Simulation summary

Formula & Symmetry & System & Functional & Result \\
\hline
Ta2Ni3Ir2Pt & Pm & - & r²SCAN & average volume per atom 13.7 A^3/atom \\
Os2TiGa & Fm-3m & compare: mixture & LDA against the same mixture & energy above the competing phase assemblage in the local-density approximation 63 meV per atom \\
LiFeCr2O8 & P-4 & - & r²SCAN & calculated density 2.05 g/cc; energy above the lowest-energy combination of other phases 49 meV per atom; atomisation energy per atom 4.79 eV per atom \\
CsCuTe4 & Pnnm & - & r²SCAN+rVV10 & calculated density 5.42 g/cc; energy above the lowest-energy combination of other phases 23 meV per atom; atomisation energy per atom 2.87 eV per atom; N(E_F) 0.07 per eV per atom \\
La6In2ON & Fm-3m & - & r²SCAN & net magnetic moment μ 0.00 μ_B/atom \\
Mg2ZnN2 & I4/mmm & - & HSE & computed VBM–CBM gap 1.33 eV \\
Mn2GeO6 & P21 & - & r²SCAN & computed smallest direct gap 1.28 eV \\
ScAgSn & P-62m & - & r²SCAN & net magnetic moment μ 0.00 μ_B/atom \\
K2PtTe & Cmcm & - & r²SCAN & average volume per atom 30.8 A^3/atom \\
BaYTa2N5 & P4/mmm & - & r²SCAN & formation energy from the elements -1.49 eV per atom \\
AcFe5As3 & P21/m & - & the learned potential PET-OMATPES, at its own relaxed structure and not DFT's & MLIP-relaxed volume 17.03 A^3/atom; MLIP formation energy (MLIP-relaxed structures) -0.326 eV per atom; energy relative to competing phases from a machine-learning potential at its own optimized geometries 103 meV per atom \\
VF4 & Cmme & - & r²SCAN+U+rVV10 fit to orders, Monte Carlo & T_N (fit to magnetic configurations) 36 K \\